Calculations on the (10$\bar{1}$1) surface of lithium zirconium nitride [P$\bar{3}$m1] (5.0 Å film) with HSE06@PBE yield an ionization energy of 3.40 eV.